Task: estimate the r²SCAN ΔSCF result for the complex formed by Al incorporated on the La sublattice and Hf incorporated on the La sublattice (Al_La–Hf_La) in hexagonal La2O3 (P-3m1) (charge -1, atom: O with 1 Al at 1.77 Å, 1 Hf at 2.34 Å and 2 La at 2.48 to 2.49 Å, 1.8 Å from the defect) (remark: such values missed their lab check).
Answer: O 1s binding energy shift with respect to the corresponding site in the pristine bulk 0.50 eV, O 1s core-level binding energy shift relative to the average over O sites in the perfect crystal 0.63 eV, initial-state term of ΔE_B(O 1s) (defective minus perfect crystal, same site) 0.21 eV and final-state term of the O 1s CLS (referenced to the equivalent site in the defect-free bulk) 0.29 eV

Task: estimate the HSE06 result for amorphous gallium zinc oxide (Ga:Zn = 2:1 in atomic ratio) with interstitial hydrogen (remark: a learned potential made the glass; the activation energy is too high, to judge by measurements).
Answer: standard deviation among samples of the long-range migration barrier measured from the deepest site, charge +1 0.15 eV

Q: What does RPBE at r²SCAN's lattice give for the complex formed by S incorporated on the As sublattice and a Ga vacancy defect (S_As–Vac_Ga) in ZB GaAs (charge 0, C3v symmetry, local vibrational mode: the only one, 2-fold degenerate) (remark: the ground state's spin is unsure; another spin is lower in r2SCAN; may lie within the host's longitudinal optical band)?
A: The harmonic mode frequency ω (64-site supercell, Brillouin zone sampled at one point) is 294 cm⁻¹.

Q: What does r2SCAN give for an O atom (bonded to 4 Zn; 2.90 Å from the defect) at an O vacancy with one H 2.1 Å away (charge -1; as H on metal; the missing O was bonded to 2 In and 2 Zn; the metals nearest to the vacant site are In at 1.4 Å, Zn at 2.2 Å, Zn at 2.6 Å, Zn at 2.7 Å and In at 2.7 Å) in amorphous In-Ga-Zn oxide (In:Ga:Zn = 5:1:6) (remark: not checked against measurements; a learned potential made the glass; the structure isn't a minimum in HSE06; it may ionize in a larger cell; metals trap two of the electrons, and in HSE06 such forms are almost never as stable as charge +1; without the cell's charged background, about 0.2 eV higher per unit of positive charge; with the core hole its sign may differ)?
A: The initial-state O 1s binding energy relative to the average for oxygen in the defect-free film is 0.17 eV and the O 1s binding energy shift in the initial-state approximation, relative to the same atom without the defect is 0.08 eV.

Task: estimate the harmonic transition-state theory on rev-vdW-DF2 result for the reaction SiH4* + Cl* → SiH3* + HCl* on Si-terminated TaSi2(10-12) precovered with 9.2 Cl per nm² (1.53 nm² cell) (remark: this method missed its lab check on clean surfaces' barriers; the surface itself rearranges; an adsorbed state may be short-lived; the layer rearranges into a higher form than its reference, and a lower one may exist; the layer has a lower arrangement that the search missed; the barrier may be too high, as the path starts above the reactants' lowest state; may include a further rebuilding of the surface; the layer is metastable; only an estimate, as no saddle converged).
Answer: common logarithm of the rate constant of the forward reaction in s⁻¹ per site, at 200 °C and unit coverages -27.1, common logarithm of the rate constant of the forward reaction in s⁻¹ per site, at 300 °C and unit coverages -20.7 and common logarithm of the rate constant of the forward reaction in s⁻¹ per site, at 400 °C and unit coverages -16.1

Task: estimate the r²SCAN-D4//ωB97X-D3(BJ) result for the gas-phase reaction Hf(MeCp)2(CH3)2 + SiH(NH2)3 → HfH(MeCp)2(CH3) + Si(CH3)(NH2)3 (second reactant: a molecular model of a hydride on nitride; surface modeled: silicon nitride) (remark: not checked against measurements).
Answer: ΔH_rxn at 298 K -20.3 kJ/mol

Q: What does HISS give for V_N defect in the interface region of Al2O3 on GaN(0001) (in the GaN, 1.5 Å away from interface 1 with Al2O3, gallium face (0001)) (remark: one site in one model; the defect moves or rebonds away from this site; includes a wider rearrangement of the stack; the same calculation in HSE06 missed its lab check)?
A: The (+3/+1) charge transition level above the VBM of GaN is 2.20 eV.

Task: estimate the HSE06 result for the complex formed by Cl incorporated on the O sublattice and N incorporated on the O sublattice (Cl_O–N_O) in β-Ga2O3 (C2/m) (charge +1, spin 1/2, on the O site with 3 Ga at a mean 1.91 Å and the O site with 3 Ga at a mean 1.87 Å, about C1 symmetry, nucleus: N with 3 Ga at 1.89 to 1.93 Å, part of the defect and with the most spin).
Answer: isotropic ¹⁴N hfcc 34.1 MHz, dipolar hyperfine coupling T of ¹⁴N (A∥ = A_iso + 2T) 41.5 MHz, e²Qq/h (¹⁴N) 4.16 MHz, EFG asymmetry parameter η 0.14, spin-up minus spin-down electron count in the atom's Voronoi cell 0.888 electrons and l = 0 projected spin population in the atom's PAW sphere 0.023 electrons

Q: What does r²SCAN+rVV10 give for SiMe3(NMe2) adsorbed on β-Si3N4(10-10) with 4.5 NH2 and 4.5 NH per nm² (not dissociated, surface concentration 0.76E14 cm-2) (remark: not checked against measurements)?
A: The E_ad (negative values indicate attraction to the surface) is -0.70 eV.

Q: What does transition-state theory with Eckart tunneling on CCSD(T)//ωB97X-D3(BJ) (ωB97X-V for some structures) give for the gas-phase ligand-exchange reaction WH(O)F3 + AlH3 → WH2(O)F2 + AlH2F (remark: not checked against measurements; in ωB97M-V at 300 °C it's limited by collisions, so only an upper bound; overstated, as the saddle lies below the reactants; the pair may be trapped as a complex; its basis overbinds saddles with such heavy atoms, so the barrier is probably too low)?
A: The decadic logarithm of the reaction rate constant in cm³ per molecule per second at 100 °C in the high-pressure limit is -9.4, the decadic logarithm of the reaction rate constant in cm³ per molecule per second at 200 °C in the high-pressure limit is -9.3, the decadic logarithm of the reaction rate constant in cm³ per molecule per second at 300 °C in the high-pressure limit is -9.3 and the decadic logarithm of the reaction rate constant in cm³ per molecule per second at 400 °C in the high-pressure limit is -9.3.

Q: What does r²SCAN+rVV10 give for boron phosphide stacked AbA Ac on MoSSe whose S, Mo and Se planes run from the bottom up (atomic planes listed from the bottom, A/B/C for anions, layers strained to share one in-plane unit cell) (remark: not checked against measurements)?
A: The energy relative to AbA Ba stacking is 27.44 meV per unit cell, the interlayer gap Δz between the interfacial atomic planes is 3.864 angstrom and the dipole potential step (upper vacuum relative to lower vacuum) is 834.5 mV.

Q: What does PBEsol ΔSCF on r²SCAN geometries give for Bi incorporated on the B sublattice (Bi_B) in c-BAs (charge 0, atom: As with 3 B at 2.02 to 2.04 Å and 1 Bi at 2.59 Å, 2.6 Å from the defect) (remark: such values missed their lab check; one k-point can split like atoms by about 0.3 eV)?
A: The As 3d core-level shift relative to the perfect crystal is -0.50 eV.

Q: What does HISS give for an N vacancy near the interface of Al2SiO5 on GaN(0001) (1.5 Å into the GaN from interface 1, the Ga face, (0001), of GaN against Al2SiO5) (remark: one site in one model; the defect moves or rebonds away from this site; the same calculation in HSE06 missed its lab check)?
A: The (+1/-1) charge transition level above the VBM of GaN is 3.61 eV.

Task: estimate the r²SCAN ΔSCF on r²SCAN+rVV10 geometries result for a C atom (in C2H6In; bonded to 3 H and In; one of 2 alike) of the adsorbed product of the step N-H* + InMe3 → N-InMe2* + CH4 on TiN(111), with a full layer of NH in the places of the next N (coverage 1.08 per nm²) (remark: not checked against measurements; an idealized termination; the product may have lower forms; the hole is probably overscreened in this small cell).
Answer: E_B(C 1s) + Φ(adsorbate-free surface) − E_B(C 1s, C bonded to 3 H and In in gas-phase InMe3) -2.30 eV and final-state (screening) part of the C 1s shift (relative to C bonded to 3 H and In in gaseous InMe3, after adding the adsorbate-free surface's work function) -1.58 eV

Task: estimate the HSE06//r²SCAN+rVV10 result for the removal of one surface atom as InF3(g) on F-covered InP(110) at a coverage of 20.4 F atoms/nm², starting from the clean surface (cell area 1.47 nm²) (remark: not checked against measurements; a rebuilt layer, which a real surface needn't reach; an upper bound).
Answer: removal energy at the easiest site found, with any ligands taken from the surface 2.80 eV

Q: What does harmonic transition-state theory on RPBE//rev-vdW-DF2 give for the dissociation of adsorbed (CH3)2NNH2 into adsorbed CH3N(CH2)NH2 and H on Br-precovered Mo(110) (5.3 Br atoms per nm²) (A = 1.12 nm²) (remark: any barrier to entering the layer is left out; may be too fast, as any rise to the separated fragments isn't counted)?
A: The common logarithm of the reaction probability per surface collision from the gas phase at 300 °C, layer blocking not included is -13.9.

Task: estimate the rev-vdW-DF2 result for the band of the O-H stretch of hydrogen-bonded OH bonded to Si (one mode per cell) at the reacting site after the step O-SiMe3* + ZrCl4 → O-ZrCl3* + SiMe3Cl (earlier: SiMe3(NMe2) binds at O-H and loses NMe2 as HNMe2) on α-cristobalite SiO2(101) with a single-silanol density of 4.9 nm⁻² (simulation cell of 1.6 nm²) (remark: the product may have lower forms).
Answer: average bond length for the stretching mode 0.982 angstrom

Task: estimate the r²SCAN+rVV10 result for a gain peak (mostly the C-H stretch of CH3 bonded to two Rh; the higher in wavenumber of 2 such) in the infrared difference spectrum (after less before, reacting groups only, field normal to the surface, 20 cm-1 line width) of the step AlMe3 → AlMe2* + Me* on bare Rh(111) (1.0 nm² cell) (remark: such values missed their lab check in r2SCAN+rVV10; the product may have lower forms).
Answer: harmonic frequency 2987 cm⁻¹

Task: estimate the PBEsol on r²SCAN geometries result for Re incorporated on the W sublattice (Re_W) in WSi2 (I4/mmm) (remark: not checked against measurements; may not be converged with the cell's size).
Answer: defect formation energy of dissolved Re, chemical potentials fixed by bulk Re and bulk W 0.11 eV

Task: estimate the HSE06//r²SCAN+rVV10 result for the reaction HBr(g) → HBr(surface, split or whole) on initially bare α-MoO3(010), after adsorbing 3.1 HBr per nm² (1.29 nm² cell) (remark: not checked against measurements; a rebuilt layer, which a real surface needn't reach; the slab may be too thin).
Answer: integral reaction energy at this coverage, averaged from zero coverage -0.24 eV and ΔE_r averaged over the coverage interval starting at 1.5 nm⁻² and ending at this coverage -0.48 eV

Q: What does r2SCAN give for P migration by the interstitial mechanism in IrO2 (P42/mnm) (at the highest saddle for diffusion along [001], P next to 4 O and 4 Ir)?
A: The partial charge on phosphorus from Bader analysis is 0.98 e and the V_Bader(P) is 10.7 Å3.

Q: What does rev-vdW-DF2 give for the reaction Hf(NH2)CpCl3* → Hf(HCl)Cp(NH)Cl2* on Hf/N-terminated HfN(100) (remark: this method puts whole depositions too far uphill; an adsorbate's ring lies on the surface, and has nearly left its metal)?
A: The energy change of the surface reaction, each species adsorbed on its own is 1.73 eV.

Q: What does r²SCAN+rVV10//rev-vdW-DF2 give for SiN(C(CH3)(NCH(CH3)2))(CH(CH3)2) adsorbed on Ni/Si-terminated NiSi(010) (axes b < a < c) (remark: the same calculation in rev-vdW-DF2 missed its lab check; the surface itself rearranges)?
A: The formation energy referenced to gas-phase CH4, NH3, SiH4 and H2 is 4.89 eV.

Q: What does PBEsol give for zirconium-substituted rock-salt MgO with 2 Mg vacancies, 2 Zr for Mg per 16 formula units (lowest-energy arrangement found, stress-free, space group C2/m, pseudocubic axes with a ≤ b ≤ c, single domain at 0 K, clamped strain) (remark: the same calculation in r2SCAN+rVV10 missed its lab check; r2SCAN+rVV10 misses the rise in permittivity seen in real (Be,Mg)O films)?
A: The orientationally averaged static dielectric constant is 13.6, the static k-value in the a direction is 11.3, the static ε_r along b is 14.7 and the c-axis static κ is 14.7.

Task: estimate the HSE06 result for a Ga vacancy with added 2 H near the interface of SiO2 on the polar faces of GaN (3.3 Å into the GaN from interface 1, the Ga face, (0001), of GaN against SiO2) (remark: one site in one model; this method missed its lab check).
Answer: a_iso (14N, atom with the most spin, q = 0) 31.6 MHz

Q: What does r²SCAN-D4/SMD//B3LYP-D4 give for the aqueous cleavage of the Si-P bond of SiH2(OH)-PH2 (a cluster model of phosphorus-doped silicon) by F⁻ with NH4⁺ (explicit solvation by 3 extra waters, 1 molar etchant in preassociated form, associative channel) (remark: this method missed its lab check)?
A: The ΔG of the reactant complex vs. separated reactants (25 °C) is 12.5 kJ/mol, the Gibbs free energy of the first transition state (Si-F bond formation) relative to the separated reactants at 25 °C is 37.7 kJ/mol, the relative Gibbs energy of intermediate 1 (adduct, 25 °C, separated reactants = 0) is 29.6 kJ/mol, the G_rel(TS2) at 25 °C (Si–P bond rupture, isolated reactants = 0) is 43.2 kJ/mol, the ΔG(IM2) relative to isolated reactants (bond cleaved, new group on central atom, T = 25 °C) is 21.4 kJ/mol and the Gibbs free energy change from the separated reactants to the product complex at 25 °C is -49.5 kJ/mol.

Q: What does r²SCAN+rVV10//rev-vdW-DF2 give for the reaction Ni(CH2CHCH2)(Cp)* → Ni(Cp)* + CH2CHCH2* on Ni-terminated δ-Ni2Si(100) (axes b < a < c) precovered with 1.9 CH2CHCH2 per nm² (A = 1.05 nm²) (remark: the same calculation in rev-vdW-DF2 missed its lab check on clean surfaces' barriers; the layer rearranges into a higher form than its reference, and a lower one may exist; no saddle was found on the path; it binds differently on the clean surface; the clean surface's value is doubtful)?
A: The E_max(covered) − E_max(clean) along the proposed path, each referenced to the gas is 1.76 eV.

Q: What does TASK give for interstitial H near the SiO2/4H-SiC interfaces on both polar faces (model 3) (depth 2.0 Å in the amorphous SiO2 from interface 2 with the C-face (000-1) 4H-SiC, bonds to 1 C when charged +1, to 1 C when charged -1) (remark: one site in one model; a metastable level in HSE06; includes a wider rearrangement of the stack; its rebonding leaves an atom further out short of a bond; the H stays a proton, with its electrons on the stack's own atoms; its depth differs with its charge; the same calculation in HSE06 missed its lab check)?
A: The +1/0 CTL referenced to the 4H-SiC VBM is 0.61 eV and the 0/-1 CTL referenced to the 4H-SiC VBM is 0.41 eV.

Q: What does r2SCAN give for N incorporated on the O sublattice (N_O) in polar orthorhombic HfO2 (Pca2_1) (3-fold Hf-coordinated O site, mean distance 2.10 Å, total magnetic moment 1 μB for q = +4 and 0 μB for q = +3) (remark: it has rearranged away from the named sites; one charge is never the lowest (negative U); from an extrapolated curve; such values missed their lab check)?
A: The relaxation energy in charge state +4, from the equilibrium geometry of charge state +3 is 1.07 eV and the dimensionless Huang–Rhys coupling constant S for the defect relaxing in charge state +4 from its charge +3 geometry is 28.

Q: What does HSE06+D3(BJ) give for an O vacancy with added 2 H near the interface of amorphous Al2O3 on SnO(001) (within SnO, 2.7 Å from interface no. 1) (remark: one site in one model; the passivant doesn't stay bonded at the defect)?
A: The total spin moment in charge state +3 is 1 μB and the highest Hirshfeld atomic spin density, on Sn, q = +3 is 0.34 μB.

Q: What does HSE06 give for a Si atom (bonded to 3 Si at 2.33 to 2.38 Å; 2.3 Å from the defect's centre; 2.6 Å into the Si from the interface) at interstitial H (charge -1; 1.0 Å into the Si from the interface) in a stack of Si3N4 on Si(001) (remark: one small model of the interface)?
A: The IAO partial charge on Si in the ground state is -0.31 e.

Task: estimate the r²SCAN+rVV10 result for the band of the bend of OH bonded to Ga and In (the highest in wavenumber of 4 such; one mode per cell) at the reacting site before the step O-SiH2(NEt2)* + H2O → O-SiH2(OH)* + HNEt2 (earlier: SiH2(NEt2)2 binds at O-H and loses NEt2 as HNEt2) on amorphous InGaZnO4 surface carrying 6.9 × 10¹⁴ OH/cm² (simulation cell of 1.2 nm²) (remark: not checked against measurements; one small patch, and a learned potential made the glass).
Answer: absolute IR intensity A per cell (E-field perpendicular to the surface) 5.3 km/mol